Calculated properties

DFT-LDA run on rhombohedral SbScSe3 (R3m, rhombohedral) (remark: without LO-TO splitting) finished: highest phonon wavenumber at q = 0 (without LO–TO splitting) = 273 cm⁻¹
r²SCAN run on monoclinic AgHg2InS4 (Cm, monoclinic), (010) surface, 8.2 Å slab finished: mean NN distance = 2.439 Å, vertical distance between the film's topmost and bottommost nuclei = 6.712 Å, shortest interatomic distance d_min = 2.343 Å
r²SCAN run on rock-salt zinc oxide, (110) surface, 7.6 Å slab finished: EA = 5.0 eV; vs experiment: ZnO (P63mc): electron affinity = 4.3 eV
SCAN run on KHfCl3 (P63/mmc) (remark: doubtful: it includes the strain energy of another functional's geometry) finished: formation energy from the elements = -1.7 eV atom⁻¹
N12 run on rhombohedral AgAu2Nb (R3m, rhombohedral), (11-20) surface, 8.7 Å slab (remark: doubtful: it includes the strain energy of another functional's geometry) finished: specific surface energy = 1.4 J/m²
SevenNet-0 (machine-learned potential) run on orthorhombic La2Pd4ScSi3 (C222, orthorhombic), Ga_Si defect (5-fold site), 1/9 substitution finished: energy of substitution = 0.4 eV
GGA-PBEsol run on trigonal ordered NaSe0.75S0.25 (P3m1, trigonal) (remark: doubtful) finished: static relative permittivity = 9
HSE run on tetragonal ClF5Pb2 (I4mm, tetragonal) finished: volume per atom = 25 Å³/atom
GGA-PBEsol run on rhombohedral Co4NiSi9W (R3m, rhombohedral), neutral V_Co defect (site 1 of 4), 45-atom simulation cell, with respect to the elemental phases finished: formation energy E_f = 2.7 eV
HSE run on trigonal AlPd3Sc2 (P-3m1, trigonal), In_Al defect, 1/8 substitution finished: energy of substitution = 0.3 eV
HSE03+SOC run on tetragonal HgS3Sn2 (I4/mmm, tetragonal), (100) surface, 3.9 Å slab (remark: doubtful: this k-mesh is coarse for a metal) finished: EA = 3.8 eV
r²SCAN run on trigonal Hf3N2Sc (P-3m1, trigonal), neutral N_i defect, 36-atom simulation cell, with respect to the elemental phases finished: formation energy E_f = -3.9 eV
HSE run on tetragonal GaI5Rb4 (I4, tetragonal) finished: computed Eg^dir = 4.110 eV
LAK run on chalcopyrite magnesium silicon arsenide, Sb_Si defect, 1/16 substitution (remark: doubtful: it includes the strain energy of another functional's geometry) finished: energy of substitution = 1.6 eV
rev-vdW-DF2 run on 3R-gallium selenide, Al_Se defect (site 2 of 2), 1/14 substitution finished: energy of substitution = 3.1 eV
r²SCAN run on AlCTi2 MAX phase, W_Al defect, 1/8 substitution finished: lattice parameter a = 3.038 Å, unit-cell edge length c = 13.74 Å, average nearest-neighbor distance at the 12-coordinate dopant site = 2.944 Å, volume change per atom = -0.938 %
r2SCAN+D3(BJ)-ATM run on tetragonal BiIn2P (I-42d, tetragonal), Sn_Bi defect, 1/8 substitution finished: energy of substitution = 0.7 eV
GGA-PBEsol run on SrBi2O6 (P-31m), Nb substituting for Bi, 25% Nb finished: strong-absorption edge at α = 10 × 10⁴ cm⁻¹ = 2.438 eV, R at 589 nm = 20.05 %, real part of the complex refractive index at 589 nm = 2.618, imaginary refractive index (589 nm) = 0.093, real part of the complex refractive index at 193 nm = 2.060, imaginary refractive index (193 nm) = 0.868
r2SCAN+D3(BJ)-ATM run on tetragonal Ag6GeO8S (I4_1/amd, tetragonal), Te_Ag defect (5-fold site), 1/12 substitution finished: energy of substitution = 0.2 eV
GGA-PBEsol run on hexagonal AuC2CuV4 (P-6m2, hexagonal), (11-20) surface, 5.8 Å slab finished: DOS within ~0.2 eV of EF = 0.990 states/eV per atom
r2SCAN+SOC run on Sr2Zn3InAl4 (P-4m2), neutral Al vacancy (site 1 of 3), 30-atom cell, from the pure elements (remark: doubtful: it includes the strain energy of another functional's geometry) finished: formation energy E_f = 1.6 eV
PET-MAD-S 1.6 (machine-learned potential) run on rhombohedral La2PdPt (R-3m, rhombohedral) (remark: without LO-TO splitting) finished: highest phonon wavenumber at q = 0 (without LO–TO splitting) = 142 cm⁻¹
r²SCAN run on monoclinic BiSe5Y6 (C2/m, monoclinic), neutral V_Se defect (site 1 of 3), 36-atom host supercell finished: DOS within ~0.4 eV of EF = 0.471 states/eV per atom
SOGGA run on tetragonal ordered ZnS0.25Te0.75 (I-42m, tetragonal) finished: electron band mass = 0.09 m_e